Computed values

With r2SCAN+rVV10, we obtain for the reaction Hf-O + NH3 → Hf-NH2 + H-O of one molecule with one Hf-O bond in a-HfSiO$_{4}$ (a single typical 2.16 Å bond between the attacked Hf (bound to 7 O) and the leaving O (bound to 3 Hf, angles to the bond 90° and 147°)) (remark: this method missed its lab check on reaction energies; a learned potential made the glass; other bonds change too; the search is unsure in glasses with a metal; the attacked bond doesn't fully break) a reaction energy (from the free gas and the empty glass, negative if favourable) of 0.48 eV.
With DFT (r2SCAN), we obtain for wurtzite AlN doped with Sc (50% of all cation sites), with the dopants restricted to alternating c-planes (Al$_{24}$Sc$_{24}$N$_{48}$ periodic cell, no epitaxial constraint, relaxed lattice) a longitudinal sound speed along c at open circuit of 8.41 km/s.
With scalar-relativistic Hartree-Fock, we obtain for an isolated system of one neutral chromium atom and one neutral bismuth atom (most stable electronic state found, E = 0 for the dissociated atoms) (remark: not checked against measurements) an interaction energy (0.3 Å apart) of 11008.2 eV, an interaction energy (0.35 Å apart) of 7299.5 eV, an interaction energy (0.4 Å apart) of 4991.1 eV, an interaction energy (0.45 Å apart) of 3539.3 eV, an interaction energy (0.5 Å apart) of 2579.2 eV and an interaction energy (0.6 Å apart) of 1416.3 eV.
With RPBE, we obtain for Ga grain boundary diffusion along the Σ9 (221)[1$\bar{1}$0] symmetric tilt boundary in fcc Au (remark: the same calculation in r2SCAN missed its lab check) an activation energy including any defect formation (along [1-10]) of 0.49 eV, an activation energy including any defect formation (along [11-4]) of 0.57 eV, an activation energy in the easiest direction minus the bulk's of -0.05 eV and an activation energy in the easiest direction minus the bulk's, plus the segregation energy of -0.28 eV.
Calculations on the reaction HCl(g) → HCl(surface, split or whole) on pristine rutile TiO$_{2}$(110) after adsorption of 7.8 HCl/nm² (1.15 nm² surface cell) with rev-vdW-DF2//r2SCAN+rVV10 (remark: not checked against measurements; a rebuilt layer, which a real surface needn't reach; sensitive to the slab's thickness) yield a mean reaction energy (from zero up to this coverage) of -0.78 eV and a mean reaction energy (from 5.2 per nm² up to this coverage) of -0.29 eV.
Calculations on the aqueous equilibrium [Fe(H2O)6]³⁺ + C4H4NO2⁻ ⇌ [Fe(C4H5NO2)(OH)(H2O)4]²⁺ + H2O (ligand, in any protonation state: succinimidate) with PBE0-D3(BJ)/SMD//B3LYP-D4 with 12 explicit outer waters (remark: the same calculation in ωB97M-V/SMD missed its lab check; the method's mean absolute error on like measurements is 2.2 log units; a structure keeps a stray imaginary mode) yield a log10 of the binding constant at 25 °C of 6.4.
Calculations on Si(nPr)Cl3 adsorbed on hydroxylated monoclinic ZrO2(-111), with 4.5 bridging OH per nm² (non-dissociative adsorption, θ = 0.75 nm⁻²) with r2SCAN+rVV10 (remark: not checked against measurements; partly dissociated, with a bond stretched by over 18%; at best metastable, as a reacted form is lower in r2SCAN+rVV10; a bond of the surface opens) yield an adsorption energy (negative if bound) of -2.04 eV.
Calculations on wurtzite GaN with Sc on 16.7% of the cation sites ((0001) film at 0% biaxial strain, one quasi-random Ga40Sc8N48 cell, single domain) with DFT (r2SCAN) (remark: not checked against measurements) yield a piezoelectric constant e33 of 1.13 C/m², a piezoelectric constant e31 of -0.46 C/m², a piezoelectric constant e15 of -0.26 C/m² and a piezoelectric constant e31,f of a clamped film of -0.87 C/m².
Calculations on the reaction N-H* + AlHMe2 → N-AlHMe* + CH4 (AlHMe2 = hydridodimethylaluminium) on amorphous Si3N4 with 4.3 NH2 and 4.3 NH per nm² (1.16 nm² cell) with r2SCAN+rVV10 (remark: this method missed its lab check on barriers; a higher saddle may lie on the way; its edge-sharing tetrahedra may be unusually reactive; one patch of a glass that a learned potential made; the slab has a lower form) yield an activation barrier (from the adsorbed state) of 1.18 eV and a transition-state energy (relative to the separated reactants) of -0.70 eV.
Calculations on a hexagonal wurtzite AlN(0001) slab between the N-terminated (111) surfaces of two HfN electrodes shorted together (8-cation-layer monodomain film, abrupt interfaces, NaCl-type HfN strained to match) with r2SCAN+rVV10 (remark: not checked against measurements) yield an out-of-plane polarization in the film's middle as a share of the bulk's of 103 %.
With PBE0-D3(BJ)//ωB97X-D3(BJ), we obtain for gaseous HCOF (name: formyl fluoride) (remark: not checked against measurements; the ion is at best metastable) an adiabatic electron affinity of -0.52 eV and an anion vertical detachment energy of 0.88 eV.
Calculations on the gas-phase dissociative ionization e⁻ + GaCl(NEt2) → GaCl⁺ + NEt2 + 2 e⁻ with B2GP-PLYP-D3(BJ)//ωB97X-D3(BJ) (remark: not checked against measurements) yield a thermochemical threshold energy at 0 K of 10.76 eV.